Q: What does PBEsol give for Tl₂LiGaF₆ (thallium lithium gallium fluoride) (space group No. 225)?
A: The mean atomic volume is 13.7 Å3/atom.

Q: What does PET-OMat-S (machine-learned potential) give for HfTaMo2O8 (space group C2/m) (remark: without LO-TO splitting)?
A: The maximum zone-center phonon frequency (no LO-TO splitting) is 766 cm⁻¹.

Q: What does r2SCAN+D3(BJ) give for Cu₂Te (copper telluride) (space group No. 63) (-1% (010) biaxial strain)?
A: The theoretical band-gap energy is 0.00 eV.
When unstrained Cu2Te (phase not stated) is measured, the optical gap is 1.04 eV (optical).

Q: What does r2SCAN give for Pb₃ZrTi₂O₉ (lead zirconium titanium oxide) (space group No. 6) (uniaxial strain ε = +2.4% along [001])?
A: The strain-induced change in total energy is 3.119 meV per atom and the uniaxial stress (+ tensile, − compressive) is 1.947 GPa.

Task: estimate the vdW-DF result for CrP₂ (chromium phosphide) (space group No. 187).
Answer: elastic modulus C44 82.02 GPa, ν (Hill average) 0.259, vL (polycrystal) 7.109 km s⁻¹, isotropic aggregate VS 4.053 km s⁻¹ and Debye temperature from elastic constants 540.0 K

Task: estimate the RPA@r2SCAN result for Pb₂ScBiO₆ (lead scandium bismuth oxide) (space group No. 148).
Answer: ΔEf -1.78 eV per atom

Task: estimate the HSE06 result for ZnPbO3 (space group R32) (R32 order with 57% unlike pairs).
Answer: mass per unit volume 8.684 g/cm³, mean distance to the closest neighbouring atom 2.058 Å, lattice parameter a 5.414 Å and c 28.98 Å

Task: estimate the PBEsol result for Ba₂CaMgCd₂Bi₂As₂ (space group No. 8).
Answer: mean atomic volume 29.6 Å3/atom

Q: What does HSE06+D3 give for Na₂H₁₆SO₁₂ (space group No. 2) (+1.5% (001) biaxial strain)?
A: The electron effective mass is 0.52 m₀.

Q: What does LDA give for CsCl-type HfRu?
A: The electronic DOS in a window of about ±0.2 eV centered on the Fermi energy is 0.243 states/eV per atom and the average Fermi velocity is 7.245 10⁵ m/s.

Task: estimate the HSE06 result for MgCdZn₄O₆ (magnesium cadmium zinc oxide) (space group No. 143) (+1.5% (0001) biaxial strain).
Answer: theoretical band-gap energy 2.56 eV

Q: What does r2SCAN give for Y₂SiSe (space group No. 166)?
A: The mass per unit volume is 4.747 g/cm³, the mean distance to the closest neighbouring atom is 2.892 Å, the lattice parameter a is 4.111 Å, the c is 20.43 Å and the mean bond length between the Y site and its 6 nearest neighbours is 2.922 Å.

Task: estimate the PBEsol result for Hf2GeSiO8 (space group P-4m2) (+0.5% biaxial strain in the (001) plane).
Answer: reciprocal of the direction-averaged inverse hole effective mass 3.068 m₀, strain-induced change in total energy 0.448 meV per atom and average in-plane normal stress (+ tensile, − compressive) 1.467 GPa

Task: estimate the MACE-MPA-0 (machine-learned potential) result for ZrCoGe (zirconium cobalt germanide) (space group No. 194).
Answer: lowest zone-center optical phonon frequency (negative if imaginary) -107.7 cm⁻¹

Q: What does r2SCAN+D3(BJ) give for As₂Se₃ (space group No. 12) (uniaxial strain ε = +1% along [010])?
A: The strain-induced change in total energy is 0.671 meV per atom and the uniaxial stress (+ tensile, − compressive) is 0.910 GPa.

Task: estimate the r2SCANh result for CdHg₃Zn₄S₈ (cadmium mercury zinc sulfide) (space group No. 156).
Answer: theoretical smallest direct gap 1.265 eV

Q: What does PET-OMat-S (machine-learned potential) give for MnFePb2 (space group P4/mmm) (remark: doubtful: it relaxed to a cell whose proportions differ from the given one's by over 8%; without LO-TO splitting)?
A: The maximum zone-center phonon frequency (no LO-TO splitting) is 158 cm⁻¹.

Task: estimate the MS1 result for the Fe-Ir compound Fe₄Ir (space group No. 87) (+2.4% (100) biaxial strain).
Answer: magnetic moment 2.20 μ_B/atom

Task: estimate the PET-OMat-S (machine-learned potential) result for In₄BNSb₄ (space group No. 160).
Answer: ΔEf 0.32 eV per atom

Task: estimate the PET-OMAD-S (machine-learned potential) result for BePb₃Te₃S (space group No. 160).
Answer: bulk modulus B 31 GPa

Q: What does rev-vdW-DF2 give for SnPt₂S₂Se₄ (space group No. 156)?
A: The mean atomic volume is 21.6 Å3/atom.

Q: What does r2SCAN give for Ti2FeIr2PdAl2 (space group P-4m2)?
A: The magnetic moment is 0.10 μ_B/atom.

Q: What does PBEsol give for CuGe₂As₃ (space group No. 44)?
A: The ΔEf is -0.01 eV per atom.

Task: estimate the r2SCAN result for V₂CrGaO₆ (vanadium chromium gallium oxide) (space group No. 146).
Answer: ΔEf -2.44 eV per atom